Simulation summary

r2SCAN gives a Ga atom (bonded to 4 O at 1.82 to 1.93 Å) in amorphous InGaZnO4 of low density (5.24 g/cm³) (defect-free, quenched sample 3) (remark: such values missed their lab check; a learned potential made the glass) a ⁷¹Ga QCC (C_Q) of 24.5 MHz and an electric field gradient asymmetry parameter of 0.47. transition-state theory on rev-vdW-DF2//r²SCAN+rVV10 gives the reaction O-H* + Mo(NMe2)4 → O-Mo(NMe2)3* + HNMe2 (Mo(NMe2)4 = tetrakis(dimethylamido)molybdenum) at a full inhibitor layer of (dimethylamino)trimethylsilane (bound by SiMe3(NMe2) + H* → SiC3H9* + C2H7N; 2.8 per nm²), less one molecule per cell, on amorphous SiO$_2$ surface bearing 4.1 OH groups per nm² (1.45 nm² surface unit cell, gas-phase pressure of 10 Pa) (remark: not checked against measurements; from a constrained structure, not a true saddle; its electronic state is in doubt; one patch of a glass that a learned potential made; the slab has a lower form; with estimated vibrations) an Arrhenius activation energy for reaction from the adsorbed state (250 °C) of 1.02 eV, a base-10 logarithm of the unimolecular rate constant from the adsorbed state in s⁻¹ at 250 °C of 0.0, a lg(k$_{rev}$/s⁻¹), T = 250 °C of 2.3 and a log10 of the reactive sticking coefficient at 250 °C of -14.4. ωB97M-V//ωB97X-D3(BJ) predicts that gaseous RuF2(CO)4 (name: tetracarbonyldifluororuthenium) has a spin multiplicity of the lowest electronic state of 1. HSE06 on r²SCAN geometries gives an O atom (bonded to 1 In, 1 Ga and 1 Zn at 1.88 to 2.15 Å) in non-crystalline In–Ga–Zn oxide with [In]:[Ga]:[Zn] = 5:1:6 (defect-free, melt-quenched sample 4) (remark: such values missed their lab check; a learned potential made the glass; the sign means little, as η is near 1) an electric quadrupole coupling constant C_Q of the O-17 nucleus of 4.76 MHz. r2SCAN gives a P$_{W}$ center in W (tungsten) (Im-3m, No. 229) (remark: not checked against measurements) a ΔE$_f$ relative to the most stable P site of 0.00 eV. r²SCAN on HSE06 geometries predicts that a Zn$_{Al}$ center in α-alumina (R-3c, No. 167) (charge 0, spin 1/2, about C1 symmetry, nucleus: O with 3 Al at 1.85 to 1.94 Å and 1 Zn at 2.11 Å, 2.6 Å from the atom with the most spin) (remark: in a test radical the isotropic part was over 25% off the all-electron value) has a ¹⁷O Fermi contact term of -13.5 MHz and an anisotropic ¹⁷O hyperfine coupling constant b (A∥ = a + 2b) of -15.0 MHz. r²SCAN+rVV10 gives wurtzite Al$_{0.67}$Sc$_{0.33}$N in which Be replaces 4.17% of the cations and O replaces 4.17% of the anions (0 GPa, Al$_{30}$Sc$_{16}$Be$_2$N$_{46}$O$_2$ quasirandom supercell, single configuration, one polar domain) (remark: not checked against measurements) an elastic stiffness constant C$_{11}$ of 297 GPa, an elastic stiffness constant C$_{12}$ of 142 GPa, an elastic stiffness constant C$_{13}$ of 127 GPa, an elastic stiffness constant C$_{33}$ of 203 GPa and an elastic stiffness constant C$_{44}$ of 101 GPa. PBEsol at r²SCAN's lattice predicts that a N$_{i}$ center in bixbyite indium oxide (Ia-3, No. 206) (defect charge +2, C1 point symmetry) has an average distance between the defect N atom and 2 neighboring O atoms of 1.344 Å. r²SCAN-D4//ωB97X-D3(BJ) predicts that gaseous OsBr3 (name: osmium tribromide) (remark: the doublet is spin-contaminated, so the true gap may differ much) has a ΔE$_{el}$(quartet → doublet) of 0.53 eV. r²SCAN with spin–orbit coupling + Boltzmann transport with a constant relaxation time predicts that D019 Ir$_3$Mo (r2SCAN-optimized geometry) (remark: the same calculation in r2SCAN missed its lab check on Hall coefficients for a constant mean free path; a component's sign depends on the scattering that is assumed) has a 295 K ordinary Hall coeff. (low field, B along a, − for electrons, + for holes) of 1.61 ×10⁻¹⁰ m³/C, a low-field ordinary Hall coefficient R$_H$ at 295 K for B ∥ c of 4.00 ×10⁻¹⁰ m³/C and a direction-averaged ordinary low-field Hall coefficient R$_H$ at 295 K (negative for electrons) of 2.41 ×10⁻¹⁰ m³/C. r²SCAN-D4//ωB97X-D3(BJ) gives the gas-phase dissociative electron attachment e⁻ + WCl5(NEtMe) → WCl4(NEtMe) + Cl⁻ (remark: not checked against measurements) a thermodynamic energy threshold E$_{thr}$ at 0 K of -1.00 eV. r²SCAN+rVV10 predicts that the band of the Si-H stretch of SiH bonded to three Si (the lower in wavenumber of 2 such; one mode per cell) at the reacting site after the step Si-H* + SiMe3(NMe2) → Si-SiMe3* + HNMe2 on H–Si(110) (one Si–H bond per surface Si) (A$_{cell}$ = 1.3 nm²) (remark: the product may have lower forms) has a mean length of the bonds involved in the stretch of 1.491 Å and a Cartesian spring constant between the bonded atoms along the internuclear axis of 16.0 eV/Å². PBE0-D3(BJ) gives the gas-phase reaction B(vinyl)3 → BH(vinyl)2 + C2H2 (remark: not checked against measurements) a reaction enthalpy ΔH$_r$ at T = 298 K of 211.1 kJ/mol and a ΔS(298 K, 1 bar) for the reaction of 148 J/(mol K). non-spin-polarized r²SCAN+rVV10//rev-vdW-DF2 gives SiH$_2$I$_2$* decomposition to SiH$_2$I* + I* on CoSi$_2$(111) (remark: the same calculation in rev-vdW-DF2 missed its lab check; these minima needn't be the lowest) a forward activation energy from the local minimum immediately preceding the transition state of 0.144 eV and an intrinsic reverse barrier from the local minimum adjoining the transition state on the product side of 1.313 eV. LAK + Landauer transport gives the L12 Al3Sc(111) / 3.5 Cl atoms per nm² / L12 Al3Sc(111) junction (listed from the bottom up, close-packed rows parallel, the two leads aligned) (remark: the same calculation in r2SCAN missed its lab check on sharp joins of pure metals; an idealized interface) a Sharvin-corrected specific resistance of 1.60 fΩ m², a mean electron reflection probability of 46.4 % and a Landauer conductance per unit area of 0.2895 ×10¹⁵ S/m². HSE06 gives SrAuSi3 (I4mm) (r2SCAN structure) a Fermi velocity averaged over the Fermi surface of 10.8 ×10⁵ m/s.